First-principles data

At the DD-PBE0 on HSE06 geometries level, the vanadium interstitial in diamond cubic Si (No. 227) (charge 0, spin 5/2, about Td symmetry, nucleus: Si with 4 Si at 2.31 to 2.35 Å, 4.8 Å from the atom with the most spin, mean of 4 alike) (remark: the ground state is unsure; the isotropic part lacks core polarization) shows a ²⁹Si isotropic hyperfine coupling constant of -3.35 MHz and an anisotropic part b of the silicon-29 hyperfine interaction (where A∥ = a + 2b) of -0.13 MHz.
According to r²SCAN on HSE06 geometries, a vacancy on the N sublattice in beta-Si3N4 (charge 0, spin 1/2, on the N site with 3 Si at a mean 1.73 Å, about Cs symmetry, nucleus: Si with 3 N at 1.75 to 1.77 Å, 2.99 Å from the atom with the most spin) (remark: the isotropic part lacks core polarization) has a ²⁹Si isotropic hyperfine coupling constant of -80.9 MHz and an anisotropic part b of the silicon-29 hyperfine interaction (where A∥ = a + 2b) of -10.1 MHz.
At the HSE level, a Si self-interstitial in 4H-SiC (4H polytype, charge -1, spin 1/2, about C1 symmetry, nucleus: Si with 4 C at 1.83 to 1.90 Å, 2.76 Å from the atom with the most spin) (remark: this charge is never the stable one; the isotropic part lacks core polarization) shows a ²⁹Si isotropic hyperfine coupling constant of -21.0 MHz and an anisotropic part b of the silicon-29 hyperfine interaction (where A∥ = a + 2b) of -1.49 MHz.
According to PBEsol on HSE06 geometries, C on O's site next to C on Si's site in α-quartz SiO2 (P3221) (charge -1, spin 1/2, about C1 symmetry, nucleus: Si with 4 O at 1.65 to 1.75 Å and 1 C at 2.08 Å, 2.08 Å from the atom with the most spin) (remark: this charge is never the stable one; the isotropic part lacks core polarization) has a ²⁹Si isotropic hyperfine coupling constant of 27.4 MHz and an anisotropic part b of the silicon-29 hyperfine interaction (where A∥ = a + 2b) of 0.77 MHz.